Calculated properties

| formula | symmetry | theory | compression modulus [GPa] |
|---|---|---|---|
| MnTe₆O₁₃ | R3̄ | r2SCAN+U | 42 |
| Cu₂GeO₃ | Cc | r2SCAN | 81 |